Simulation summary

Calculations on Al$_{5}$Ni$_{2}$Pt$_{2}$Ru [#99] with TASK yield a computed band gap of 0.00 eV.

Calculations on a lithium-for-magnesium substitution (LiMg) (site 1 of 2) in InMoMg$_{2}$O$_{6}$ [#146] (1/8 substitution) with HSE06 yield a computed widest gap near the Fermi level of 1.968 eV, a computed gap between filled and empty levels of 1.640 eV, a net spin moment of the cell of 3 μB and a largest spin moment on one atom of 0.549 μB.